Within LDA, tetragonal Ni5Fe (P4/mmm) is found to have a density of states within about 0.2 eV of the Fermi level of 1.373 states/eV per atom, a spin polarisation near the Fermi level of -71.76 % and a largest spin moment on one atom of 2.495 μB. hexagonal Ti5Mg (P-6m2) was studied in r2SCAN, where its density of states within about 0.2 eV of the Fermi level equals 0.870 states/eV per atom. The (101) surface plane of tetragonal Cu4Ta5Ge4 (I4/m) (slab thickness = 3.4 Å) was studied in HSE06, where its density of states within about 0.2 eV of the Fermi level equals 0.486 states/eV per atom. Within SevenNet-0 (machine-learned potential), Cd substituting for Ag in AgInTe2 (I-42d) (1 in 8) is found to have a substitution energy of -0.5 eV. Within r2SCAN, a neutral V_P center (9-fold site) in hexagonal Ru6ScP4 (P-6m2) (33-site supercell) is found to have a mean outward shift of the defect site's first shell of neighbours of -0.099 Å and a largest shift of a host atom of 0.320 Å. Within r²SCAN-L, an I_Te center in tetragonal Pd5ScTe (P4/mmm) (1-in-4 replacement) is found to have a density of states within about 0.4 eV of the Fermi level of 0.413 states/eV per atom. tetragonal Pt2MnZr (I-4m2) was studied in vdW-DF-C09, where its net moment equals 0.9 μB/atom. A neutral Ti_Ge center in tetragonal VTi2Ge2 (P4/mbm) (30-site supercell, all Δμ = 0 relative to the elemental phases) was studied in r²SCAN+D3(BJ)-ATM+SOC, where its defect formation energy equals 3.0 eV. Within HSE06, orthorhombic GaTi3C (Cmcm) is found to have a calculated band gap of 0.0 eV. A (10-10) thin film of CoKCl3 (film thickness ~12 Å, plane indexed on the ordered lattice, Rb replacing the outermost K atoms) was studied in SOGGA, where its work function equals 4.4 eV. Within r2SCAN, Zn2Pt16Si9 (Cm) (middle pair) (remark: doubtful: it includes the strain energy of another functional's geometry) is found to have an interaction energy of the pair (negative for attraction) of 0.367 eV. Within r2SCAN, the (11-20) surface of SrIrNiZn (R3m) (4.2 Å film) is found to have a mean distance to the nearest neighbour of 2.489 Å, a distance between the film's outermost nuclei of 2.675 Å and a shortest distance between two atoms of 2.274 Å. Within r2SCAN, a neutral Ti_W center in rhombohedral TiWHf2C4 (R3m) (32-site supercell) is found to have a density of states within about 0.4 eV of the Fermi level of 0.214 states/eV per atom. Within PBEsol, the (001) surface of CoPd2 (I4/mmm) (22.2 Å film) is found to have a surface energy of 1.8 J/m2. ZnCd2In3P3Se3 (Cm) was studied in PET-MAD-S 1.6 (machine-learned potential), where its bulk modulus equals 58 GPa. Within r²SCAN+SOC, a neutral V_Pt center in tetragonal GaCuPt2 (I4/mmm) (32-site supercell) is found to have a density of states within about 0.4 eV of the Fermi level of 0.272 states/eV per atom. Within HSE06, the (100) surface plane of tetragonal AlAuTa2 (I4/mmm) (slab thickness = 3.9 Å) is found to have a calculated band gap of 0.0 eV. The (110) surface plane of orthorhombic ZnHf3O (Cmcm) (slab thickness = 6.4 Å) was studied in vdW-DF-C09, where its density of states within about 0.2 eV of the Fermi level equals 0.999 states/eV per atom. Within HSE06, a Sn_Al center in tetragonal AlCu2BS4 (I-4) (1-in-4 replacement) (remark: doubtful: it includes the strain energy of another functional's geometry) is found to have a substitution energy of 3.6 eV. Within MS-B86bl, hexagonal HfKCl3 (P63/mmc) (remark: doubtful) is found to have a density of states within about 0.4 eV of the Fermi level of 0.330 states/eV per atom. A P_O center (3-fold site) in cubic SnBi12O20 (I23) (1-in-20 replacement) was studied in HSE06, where its substitution energy equals 4.3 eV. A substitutional Rb impurity at the K site in K2AuBr4 (#123) (substituted fraction x = 1/8) was studied in r2SCAN, where its density of states within about 0.4 eV of the Fermi level equals 0.314 states/eV per atom. Within r²SCAN+SOC, a neutral V_Ba center in tetragonal Ag4Pd2Ba (I4/mmm) (28-site supercell) is found to have a density of states within about 0.4 eV of the Fermi level of 0.354 states/eV per atom. Within HSE06, the (010) surface plane of monoclinic Al4Cu5Co (C2/m) (slab thickness = 7.9 Å) (remark: doubtful) is found to have a spin polarisation near the Fermi level of -5.47 %.